First-principles data

crystal; method; transition-state Ru–Cl bond length for the bond being broken [Å]; Cl–Al distance in the transition state, forming bond [Å]; imaginary frequency of the transition state (magnitude, rigid slab) [1/cm]; net Bader charge on the adsorbate in the activated complex [e]; ΔE_ZPE‡ for the forward reaction [eV]
surface reaction RuCl2(CO)3(ads) + Al(ads) → RuCl(CO)3(ads) + AlCl(ads) on Al/Ru-terminated RuAl(110); rev-vdW-DF2; 2.67; 2.85; 80; -1.26; -0.01